Computed values

reaction Ru(chd)* → Ru* + chd* on Ru(0001), chd: 1,3-cyclohexadiene by harmonic transition-state theory on r²SCAN+rVV10//rev-vdW-DF2 (remark: the same calculation in rev-vdW-DF2 missed its lab check on barriers) -> log₁₀ of the forward rate constant kf (s⁻¹) at 200 °C 8.2, log₁₀ of the forward rate constant kf (s⁻¹) at 300 °C 8.9, log₁₀ of the forward rate constant kf (s⁻¹) at 400 °C 9.4, 300 °C reverse rate constant per site at unit coverages, log10(k/s⁻¹) 7.0